DFT results

Within HSE06+D3(BJ), ZrSnS<sub>4</sub> (#12) (remark: doubtful: differences from other cells or methods may come from unequal k-meshes, smearings or other settings) is found to have an electron band mass of 0.83 mₑ.
Y-site Mn in beta-O7Si2Y2 (1 in every 6 substituted) was studied in DFT-PBEsol, where its M<sub>tot</sub> per cell equals 4 μ_B and its max. atomic spin moment m<sub>s</sub> equals 3.409 μ_B.
Y2SiSe (I41/amd) was studied in MACE-MPA-0 (machine-learned potential), where its c<sub>44</sub> equals 28.54 GPa, its Poisson's ratio (Hill) equals 0.229, its polycrystalline longitudinal sound velocity equals 5.135 km s⁻¹, its polycrystalline shear wave velocity equals 3.045 km s⁻¹ and its Debye temperature from elastic constants equals 344.2 K.
Vanadium-site gallium (Ga<sub>V</sub>) in tetragonal lanthanum vanadate (#141) (1 in 6) was studied in WC, where its M<sub>tot</sub> per cell equals 2 μ_B and its max. atomic spin moment m<sub>s</sub> equals 0.398 μ_B.
A (11-20) slab of ZnHfN<sub>2</sub> (#156) (6.5 Å film) was studied in DFT-HSE06, where its CBM depth below vacuum equals 1.87 eV.
A (100) slab of WCoPt<sub>2</sub> (#139) (3.8 Å film) was studied in EAM (force field), where its E<sub>surf</sub> equals 2.41 J m-2.
The (0001) surface of ScAl2Si2 (P-3m1) (12.3 Å film) was studied in SevenNet-l3i5 (machine-learned potential), where its E<sub>surf</sub> equals 0.86 J m-2.
Ir<sub>2</sub>Pt (#164) was studied in r2SCAN+SOC, where its average volume per atom equals 14.6 A^3/atom.
Ca<sub>4</sub>GeS<sub>5</sub> (#79) was studied in DFT-PBEsol, where its hole effective mass (harmonic mean over directions) equals 0.591 mₑ, its G<sub>VRH</sub> equals 38.56 GPa, its VRH-averaged elastic modulus E equals 95.10 GPa, its c<sub>11</sub> equals 131.0 GPa and its c<sub>12</sub> equals 31.55 GPa.
Within r2SCAN+SOC, a neutral vacancy on the iridium sublattice (V<sub>Ir</sub>) (next to 4 Cu and 8 Ir) in Ir<sub>3</sub>Cu (#12) (36-atom cell, Ir-rich) (remark: doubtful: it includes the strain energy of another functional's geometry) is found to have a ΔE<sub>f</sub> of 1.71 eV.
MnCr2WO8 (Cmmm) was studied in DFT-PBEsol (remark: not the ground state), where its lowest q = 0 optical phonon frequency ν<sub>opt</sub> (minus sign if imaginary) equals 125.2 cm^-1.
Zn substituting for Ag (site 3 of 4) in Au5Ag4In6 (Cm) (1 in 12) was studied in DFT-r2SCAN, where its density of electronic states g(E) within roughly 0.4 eV on either side of the Fermi level equals 0.343 states/eV per atom.
Within rev-vdW-DF2, a neutral Sc-on-La antisite in LaScZn4 (F-43m) (24-atom cell, from the pure elements) (remark: doubtful: it includes the strain energy of another functional's geometry) is found to have a ΔE<sub>f</sub> of -0.18 eV.
Cd2Ge2AsP3 (C2) was studied in DFT-PBEsol, where its absorption edge at α = 10 μm⁻¹ equals 1.582 eV, its reflectivity at 589 nm equals 43.35 %, its n(589 nm) equals 4.049, its 589 nm extinction coefficient equals 1.760, its n(193 nm) equals 1.294 and its 193 nm extinction coefficient equals 2.496.
A (100) slab of gallium(III) arsenide (#136) (6.9 Å film) was studied in DFT-r2SCAN, where its CBM depth below vacuum equals 4.19 eV. In experiments on GaAs (F-43m), the electron affinity is 4 eV (single crystal, (100) face, photoemission yield spectroscopy).
A neutral vacancy on the nickel sublattice (V<sub>Ni</sub>) (next to 12 Al) in Ni<sub>3</sub>Al<sub>8</sub> (#12) (33-atom cell) was studied in DFT (LDA), where its density of electronic states g(E) within roughly 0.4 eV on either side of the Fermi level equals 0.466 states/eV per atom.